Simulation summary

With HSE06 hybrid DFT, we obtain for a neutral As antisite on the Sb site (As_Sb) in a sheet of AsO3Sb (30-atom cell) (remark: doubtful) an electron affinity of 1.44 eV.